Formula; Space group; System; Functional; Remark; Energy barrier for migration parallel to [100] [eV]; Upper bound on the migration barrier within the (010) plane [eV]; Upper bound on the 3D migration barrier [eV]; Highest saddle-point energy for solute jumps, relative to the most stable solute–vacancy pair [eV]
titanium disilicide; Cmcm, #63; vacancy-mediated lanthanum diffusion, on the Si site, paired with a V_Si, axes a < c < b; RPBE on r2SCAN geometries; "not checked against measurements; activation energies built on it missed their lab check"; 2.28; 2.37; 3.62; 2.28